DFT results

When Nb substituting for Ti in TiMoSi3C5 [P3m1] (1 in 4) is calculated with DFT-LDA, the density of states within about 0.4 eV of the Fermi level is 0.364 states/eV per atom. When a neutral Fe-on-Yb antisite in C15 YbFe2 [Fd-3m] (24-atom cell) is calculated with DFT (PBEsol) (remark: doubtful), the density of states within about 0.4 eV of the Fermi level is 3.335 states/eV per atom. We ran r2SCAN+rVV10 on substitutional Ni on the Si site in D03 triiron silicide (1 out of 8) and found that its density of states within about 0.4 eV of the Fermi level is 0.766 states/eV per atom, its spin polarisation near the Fermi level is -46.91 %, its net spin moment of the cell is 55.38 μB and its largest spin moment on one atom is 2.638 μB. When a neutral In monovacancy in Hf3Fe2In [P4/mmm] (periodic cell with 24 atoms) is calculated with DFT (r2SCAN), the density of states within about 0.4 eV of the Fermi level is 0.636 states/eV per atom.